* Σ3 (11-1)/(-1-15)[1-10] asymmetric tilt grain boundary in fluorite NiSi2: RPBE (remark: not checked against measurements; the cut leaves faces that lie above the crystal's plain ones) work of separation 1.88 J/m²
* symmetrical tilt grain boundary (11-26)[1-100] in hcp titanium: DFT (PBEsol) (remark: not checked against measurements; a lower structure may exist; may depend on the cell's size) work of separation 3.98 J/m²
* Σ13 (320)[001] symmetric tilt grain boundary in diamond-cubic Ge: HSE06 hybrid DFT (remark: not checked against measurements) work of separation 1.74 J/m²
* bcc Fe Σ11[1-10](113) symmetric tilt GB: RPBE (remark: not checked against measurements) work of separation 3.25 J/m²
* the Σ77 (645)[11-2] symmetric tilt grain boundary in CsCl-type NiAl: r2SCAN meta-GGA (remark: not checked against measurements; a lower structure may exist; the cut leaves faces that lie above the crystal's plain ones; may depend on the cell's size) work of separation 3.60 J/m²
* Σ37 (750)[001] symmetric tilt grain boundary in bcc Mo: r2SCAN meta-GGA (remark: not checked against measurements) work of separation 4.76 J/m²
* the C11b MoSi2(110) / 7.1 B atoms per nm² / C11b MoSi2(110) junction, listed from the bottom up, close-packed rows parallel: DFT (PBEsol) (remark: the same calculation in r2SCAN missed its lab check; an idealized interface; a lower structure may exist) work of separation (at the weakest cut) 3.79 J/m²
* Σ5 (310)[001] symmetric tilt grain boundary in rock-salt ZrN: DFT (PBEsol) (remark: not checked against measurements) work of separation 2.12 J/m²